Computed values

Compound & Symmetry & Case & Functional & Result & expt. \\
\hline
BeTe & F-43m & - & DFT-HSE06 & calculated band gap 2.62 eV & band gap = 2.8 eV \\
ordered TaAs0.5P0.5 & - & (11-20) film, about 10 Å thick & RPBE & work function 4.06 eV & - \\
La2H5 & I41/amd & F substituting for H (14-fold site), 5% F & MS2 & density of states within about 0.4 eV of the Fermi level 0.161 states/eV per atom & - \\
cubic Ru3RhAl4 & Im-3m, no. 229 & copper at the rhodium position, 1 in 4 & DFT-r2SCAN & substitution energy 1.28 eV & - \\